First-principles data

Hf(OtBu)4 adsorbed on Ru(0001), with a full layer of H in fcc hollows, adsorbed without dissociation, 0.63/nm²
functional: rev-vdW-DF2
remark: not checked against measurements
adsorption energy (negative if bound): -0.85 eV

AsH3 adsorbed on α-cristobalite SiO2(101) with 4.9 single silanols per nm², coverage 0.61 per nm², intact
functional: rev-vdW-DF2//r2SCAN+rVV10
remark: the same calculation in r2SCAN+rVV10 missed its lab check
adsorption energy (negative if bound): -0.26 eV

CO adsorbed on 4H-SiC(0001), with one H on each top Si atom, coverage 1.02 per nm², intact
functional: HSE06-D3//r2SCAN+rVV10
remark: not checked against measurements
adsorption energy (negative if bound): -0.12 eV

SiCl4 adsorbed on monolayer WSe2 (freestanding), adsorbed without dissociation, 0.66/nm²
functional: ωB97M-V//r2SCAN+rVV10
remark: not checked against measurements
adsorption energy (negative if bound): -0.48 eV

adsorbed Co(CO)3(NO) on a fluorinated α-Al2O3 (0001) surface carrying 15.3 bridging F atoms per nm², adsorbed without dissociation, 0.73/nm²
functional: rev-vdW-DF2//r2SCAN+rVV10
remark: not checked against measurements
adsorption energy (negative if bound): -0.31 eV

H2O on Si(110) terminated by one H atom per surface Si atom, adsorbed without dissociation, 0.80/nm²
functional: CCSD(T)-corrected RPA+rSE//r2SCAN+rVV10
remark: not checked against measurements
adsorption energy (negative if bound): -0.11 eV

CH3 adsorbed on Mo(110) precovered with 2.7 CH2CHCH2 per nm², 1.12 nm² cell
functional: rev-vdW-DF2
remark: this method missed its lab check on clean surfaces
adsorption energy (negative if bound): -2.44 eV
change in adsorption energy from the clean surface (positive if weaker): 0.25 eV

HF adsorbed on Ge(110), with one H on each top Ge atom, coverage 0.74 per nm², intact
functional: rev-vdW-DF2//r2SCAN+rVV10
remark: not checked against measurements
adsorption energy (negative if bound): -0.14 eV

RuCp2 on bare Cu(100), adsorbed without dissociation, 0.99/nm²
functional: rev-vdW-DF2
remark: the same calculation in r2SCAN+rVV10 missed its lab check
adsorption energy (negative if bound): -0.64 eV

adsorbed N2 on the Ru/Si-terminated (110) surface of CsCl-type RuSi
functional: optB88-vdW//rev-vdW-DF2
remark: the same calculation in rev-vdW-DF2 missed its lab check
adsorption energy (negative if bound): -0.53 eV
formation energy (against NH3(g) and H2(g)): 1.02 eV

SiFI3* on Si-terminated TiSi2(021) (C49 phase, cell with a < c < b)
functional: optB88-vdW//rev-vdW-DF2
remark: the same calculation in rev-vdW-DF2 missed its lab check; some starts fell apart, so it may be short-lived
adsorption energy (negative if bound): -0.70 eV
formation energy (against HF(g), SiH4(g), HI(g) and H2(g)): -3.98 eV

HF adsorbed on the fluorinated m-HfO2(-111) surface with a surface F density of 18.3 nm⁻², adsorbed without dissociation, 0.76/nm²
functional: r2SCAN+rVV10
remark: not checked against measurements; the surface is metastable, as it has a lower form; a bond of the surface opens
adsorption energy (negative if bound): -0.82 eV

cyclo-[CH2CH2CH2CH2CH2] on Al-terminated Al3Ti(110)
functional: optB88-vdW//rev-vdW-DF2
remark: the same calculation in rev-vdW-DF2 missed its lab check
adsorption energy (negative if bound): -0.46 eV
formation energy (against CH4(g) and H2(g)): 3.01 eV

OH/hexagonal La2O3(0001) (clean), adsorbed without dissociation, 0.83/nm²
functional: rev-vdW-DF2//r2SCAN+rVV10
remark: not checked against measurements
adsorption energy (negative if bound): -1.69 eV

CH3F adsorbate on an ε-TaN(10-11) slab with N termination
functional: rev-vdW-DF2
remark: this method missed its lab check
adsorption energy (negative if bound): -0.83 eV
formation energy (against CH4(g), HF(g) and H2(g)): 0.28 eV

RuCp2 adsorbed on W(110), with half a layer of O in threefold hollows (2×1), adsorbed without dissociation, 0.88/nm²
functional: vdW-DF2
remark: not checked against measurements
adsorption energy (negative if bound): -0.55 eV

B2H6 adsorbed on bare MgO(100), coverage 0.71 per nm², intact
functional: RPBE-D3//r2SCAN+rVV10
remark: not checked against measurements; at best metastable, as a reacted form is lower in r2SCAN+rVV10
adsorption energy (negative if bound): -0.46 eV

SiMe3(OMe) adsorbed on β-Si3N4(0001) with 6.0 F and 6.0 NH per nm², adsorbed without dissociation, 0.67/nm²
functional: RPA+rSE@PBEsol//r2SCAN+rVV10
remark: not checked against measurements
adsorption energy (negative if bound): -0.46 eV

trisilylamine adsorbed on bare Si0.5Ge0.5(100), with buckled dimers (p(2×2)), adsorbed without dissociation, 0.82/nm²
functional: RPBE-D3//r2SCAN+rVV10
remark: the same calculation in r2SCAN+rVV10 missed its lab check; one random arrangement of the alloy; at best metastable, as a reacted form is lower in r2SCAN+rVV10
adsorption energy (negative if bound): -0.59 eV

RuCp2 adsorbed on fluorinated rutile TiO2(110), with 5.2 terminal F and 5.2 bridging F per nm², adsorbed without dissociation, 0.87/nm²
functional: HSE06-D3//r2SCAN+rVV10
remark: not checked against measurements; its spin isn't that in which it was relaxed; the program warned about an electronic state; the gap nearly closes, so it's sensitive to the cell and method; depends on the slab's thickness; the surface is metastable, as it has a lower form
adsorption energy (negative if bound): -0.81 eV

dicobalt hexacarbonyl tert-butylacetylene adsorbed on bare AlN(10-10), coverage 0.59 per nm², intact
functional: ωB97M-V//r2SCAN+rVV10
remark: not checked against measurements; at best metastable, as a reacted form is lower in r2SCAN+rVV10
adsorption energy (negative if bound): -5.16 eV

HF on O-precovered Rh(111) (11.9 O/nm²), simulation cell of 1.01 nm² in the surface plane
functional: RPBE//rev-vdW-DF2
remark: the same calculation in rev-vdW-DF2 missed its lab check on clean surfaces
adsorption energy (negative if bound): -0.01 eV
change in adsorption energy from the clean surface (positive if weaker): 0.04 eV

(benzene)(1,3-cyclohexadiene)ruthenium adsorbed on hydroxylated monoclinic ZrO2(-111), with 4.5 bridging OH per nm², adsorbed without dissociation, 0.75/nm²
functional: HSE06-D3//r2SCAN+rVV10
remark: not checked against measurements
adsorption energy (negative if bound): -1.17 eV

MgCp2 adsorbed on a free monolayer of MoS2, adsorbed without dissociation, 0.72/nm²
functional: HSE06-D3//r2SCAN+rVV10
remark: not checked against measurements
adsorption energy (negative if bound): -0.67 eV